Calculated properties

Calculations on monoclinic Cd2YNbO6 (Cc) (at the lattice parameters of Mg2YNbO6) with GGA-PBE (remark: doubtful) yield an orientationally averaged effective hole mass (harmonic average) of 3.584 m₀. Calculations on tetragonal Ba2ZrTiO6 (P4/mmm) (at a pressure of 4 GPa) with r²SCAN yield an orientationally averaged effective hole mass (harmonic average) of 1.278 m₀. Calculations on cubic lead metasilicate (Pm-3m) ((111) plane strained biaxially by -1.6%) with GLLB-SC yield an orientationally averaged effective hole mass (harmonic average) of 0.591 m₀. Calculations on monoclinic bismuth monobromide (C2/m) with rVV10 (remark: doubtful: the gap is so narrow that the bands may be inverted) yield an orientationally averaged effective hole mass (harmonic average) of 0.384 m₀. Calculations on trigonal WMoSeTe3 (P3m1) ((0001) plane strained biaxially by +1%, remaining dimensions unchanged) with rev-vdW-DF2 yield an orientationally averaged effective hole mass (harmonic average) of 1.355 m₀, an E_strained − E_unstrained of 2.390 meV atom⁻¹ and an average in-plane normal stress (+ tensile, − compressive) of 1.647 GPa. With LAK, we obtain for K2Na2H4SeS3 (Cm) (+2.25% shear strain between [100] and [010]) an orientationally averaged effective hole mass (harmonic average) of 0.988 m₀. Calculations on YScAl4N6 (Cm) with mBJ yield an orientationally averaged effective hole mass (harmonic average) of 1.540 m₀. With GGA-PBE, we obtain for AgLiTaNbO6 (R3) (remark: doubtful) an orientationally averaged effective hole mass (harmonic average) of 2.131 m₀.